Simulation summary

According to B3LYP-D4/C-PCM, the first intermediate in the aqueous cleavage of the Si-O bond of SiF3-OH by H3PO4 with H3O⁺ (3 further explicit waters, etchant at 1 mol/L, its parts already together, associative path; at this point: adduct) has a Si-O distance (bond to the leaving group) of 1.667 Å.

According to B3LYP-D4/C-PCM, the initial intermediate in aqueous-phase Si–O bond breaking by OH⁻ in the SiF3–OSi(OH)3 cluster model of SiO2 (1 further explicit water, etchant at 1 mol/L, associative path; at this point: adduct) has a Si-O distance (bond to the leaving group) of 1.662 Å.

At the B3LYP-D4/C-PCM level, the second transition state in the aqueous cleavage of the Si-O bond of SiF3-OZr(OH)3 (a cluster model of a silicate of Zr) by H3PO4 (3 further explicit waters, etchant at 1 mol/L, associative path; at this point: 2 H transfers) shows a Si-O distance (bond to the leaving group) of 1.669 Å and a magnitude of the imaginary frequency of 706 cm-1.

At the B3LYP-D4/C-PCM level, the second transition state in the aqueous cleavage of the Si-O bond of SiF3-OAl(OH)2(H2O) (a cluster model of a silicate of Al) by F⁻ (3 further explicit waters, etchant at 1 mol/L, associative path; at this point: H transfer) shows a Si-O distance (bond to the leaving group) of 1.677 Å and a magnitude of the imaginary frequency of 377 cm-1.

At the B3LYP-D4/C-PCM level, the first transition state in the aqueous cleavage of the Si-O bond of Si(C(CH3)3)(OH)2-OSiH3 (a cluster model of a low-k film or a silane's monolayer) by HF (3 further explicit waters, etchant at 1 mol/L, associative path; at this point: Si-F forms and H transfer) shows a Si-O distance (bond to the leaving group) of 1.697 Å, a magnitude of the imaginary frequency of 162 cm-1, a Si-F distance (forming bond) of 2.160 Å and an angle between the forming bond and the bond to the leaving group of 169 degrees.

At the B3LYP-D4/C-PCM level, the first transition state in the aqueous cleavage of the Si-O bond of SiF3-OHf(OH)3 (a cluster model of a silicate of Hf) by acid hydrolysis with H3O⁺ (3 further explicit waters, etchant at 1 mol/L, associative path; at this point: Si-O forms and H transfer) shows a Si-O distance (bond to the leaving group) of 1.622 Å, a magnitude of the imaginary frequency of 642 cm-1, a Si-O distance (forming bond) of 1.881 Å and an angle between the forming bond and the bond to the leaving group of 89 degrees.

At the B3LYP-D4/C-PCM level, the first intermediate in the aqueous cleavage of the Si-O bond of SiF3-OHf(OH)3 (a cluster model of a silicate of Hf) by water (helped by H3PO4) (3 further explicit waters, etchant at 1 mol/L, associative path; at this point: adduct) shows a Si-O distance (bond to the leaving group) of 1.634 Å.

At the B3LYP-D4/C-PCM level, the third intermediate in the aqueous cleavage of the Si-O bond of Si(NH2)2(OH)-OSiH3 (a cluster model of silicon oxynitride) by two HF (3 further explicit waters, etchant at 1 mol/L, its parts already together, associative path; at this point: adduct) shows a Si-O distance (bond to the leaving group) of 1.727 Å, a Si-F distance (new bond) of 1.724 Å and an angle between the new bond and the bond to the leaving group of 91 degrees.

At the B3LYP-D4/C-PCM level, the second transition state in the aqueous cleavage of the Si-O bond of Si(OH)3-OHf(OH)3 (a cluster model of a silicate of Hf) by H3PO4 (3 further explicit waters, etchant at 1 mol/L, associative path; at this point: H transfer) shows a Si-O distance (bond to the leaving group) of 1.661 Å and a magnitude of the imaginary frequency of 820 cm-1.

At the B3LYP-D4/C-PCM level, the second reaction intermediate of Si-O bond breaking in the wet etching of SiO2 by aqueous HF2⁻ (cluster model Si(OSiH3)F2-OSiH3) (4 further explicit waters, etchant at 1 mol/L, associative path; at this point: adduct) shows a Si-O distance (bond to the leaving group) of 1.805 Å.

At the B3LYP-D4/C-PCM level, the second intermediate in the aqueous cleavage of the Si-O bond of Si(CH3)(OH)2-OSiH3 (a cluster model of a low-k organosilicate) by H2O2 (keeping its O-O bond) (3 further explicit waters, etchant at 1 mol/L, associative path; at this point: adduct) shows a Si-O distance (bond to the leaving group) of 2.010 Å.

According to B3LYP-D4/C-PCM, the second transition state in the aqueous cleavage of the Si-O bond of Si(CF3)(OH)2-OSiH3 (a cluster model of a low-k film or a silane's monolayer) by H3PO4 (3 further explicit waters, etchant at 1 mol/L, associative path; at this point: H transfer) has a Si-O distance (bond to the leaving group) of 1.836 Å and a magnitude of the imaginary frequency of 586 cm-1.

According to B3LYP-D4/C-PCM, the solute Si(CH2CH2CF3)(CH3)2-OSiH3 in liquid H2O (before any attack on the bond shown by the dash) has a Si-O distance (bond to the leaving group) of 1.668 Å.

At the B3LYP-D4/C-PCM level, the fourth transition state in the aqueous cleavage of the Si-O bond of SiF3-OGa(OH)2(H2O) (a cluster model of a silicate of Ga) by acid hydrolysis with H3O⁺ (3 further explicit waters, etchant at 1 mol/L, associative path; at this point: Si-O breaks and H transfer) shows a Si-O distance (bond to the leaving group) of 2.716 Å and a magnitude of the imaginary frequency of 108 cm-1.

At the B3LYP-D4/C-PCM level, the first saddle point on the reaction path for Si–O bond rupture by H3PO4 in water-solvated Si(OH)F2-OSiH3 (cluster model for SiO2) (6 further explicit waters, etchant at 1 mol/L, associative path; at this point: Si-O forms) shows a Si-O distance (bond to the leaving group) of 1.616 Å, a magnitude of the imaginary frequency of 143 cm-1, a Si-O distance (forming bond) of 2.223 Å and an angle between the forming bond and the bond to the leaving group of 84 degrees.

At the B3LYP-D4/C-PCM level, the first intermediate in the aqueous cleavage of the Si-O bond of SiF3-OAl(OH)2(H2O) (a cluster model of a silicate of Al) by OH⁻ (3 further explicit waters, etchant at 1 mol/L, associative path; at this point: adduct) shows a Si-O distance (bond to the leaving group) of 1.591 Å.

According to B3LYP-D4/C-PCM, the intermediate of the aqueous Si(OH)3-OSi(OH)2F + HF2⁻ reaction (Si–O cleavage, SiO2 cluster model) (3 further explicit waters, etchant at 1 mol/L, associative path; at this point: adduct) has a Si-O distance (bond to the leaving group) of 1.717 Å, a Si-F distance (new bond) of 1.765 Å and an angle between the new bond and the bond to the leaving group of 179 degrees.

At the B3LYP-D4/C-PCM level, the intermediate in the aqueous cleavage of the Si-O bond of Si(OSiH3)3-OSiH3 (a cluster model of SiO2) by water (helped by NH3) (3 further explicit waters, etchant at 1 mol/L, associative path; at this point: adduct) shows a Si-O distance (bond to the leaving group) of 1.776 Å.

According to B3LYP-D4/C-PCM, the second transition state in the aqueous cleavage of the Si-O bond of Si(OH)3-OTi(OH)3 (a cluster model of a silicate of Ti) by HF with H3O⁺ (3 further explicit waters, etchant at 1 mol/L, its parts already together, associative path; at this point: Si-O breaks) has a Si-O distance (bond to the leaving group) of 2.287 Å and a magnitude of the imaginary frequency of 159 cm-1.

At the B3LYP-D4/C-PCM level, the second intermediate in the aqueous cleavage of the Si-O bond of SiF3-OSiH3 (a cluster model of SiO2) by water (4 further explicit waters, in pure water, associative path; at this point: adduct) shows a Si-O distance (bond to the leaving group) of 1.670 Å.

At the ωB97X-D3(BJ) level, the gas-phase protolysis SiH(N(CH3)2)(OH)2 + H2O → Si(N(CH3)2)(OH)3 + H2 shows a Si-O distance (new bond in the first product) of 1.64 Å, a Si-O Mayer bond order (new bond in the first product) of 1.25, a Hirshfeld charge on the Si in the first product of 0.54 e, a H-H distance (new bond in the second product) of 0.76 Å and a H-H Mayer bond order (new bond in the second product) of 1.00.

According to B3LYP-D4/C-PCM, the second reaction intermediate of Si-O bond breaking in the wet etching of SiO2 by aqueous HF2⁻ (cluster model SiF3-OSi(OH)3) (4 further explicit waters, etchant at 1 mol/L, associative path; at this point: adduct) has a Si-O distance (bond to the leaving group) of 1.739 Å.

At the B3LYP-D4/C-PCM level, the first intermediate in the aqueous cleavage of the Si-O bond of Si(OSiH3)(OH)F-OSiH3 (a cluster model of SiO2) by HF with HCl (3 further explicit waters, etchant at 1 mol/L, its parts already together, associative path; at this point: adduct) shows a Si-O distance (bond to the leaving group) of 1.654 Å.

According to B3LYP-D4/C-PCM, the second intermediate in the aqueous cleavage of the Si-O bond of Si(OH)3-OH by H2PO4⁻ (3 further explicit waters, etchant at 1 mol/L, associative path; at this point: adduct) has a Si-O distance (bond to the leaving group) of 1.668 Å.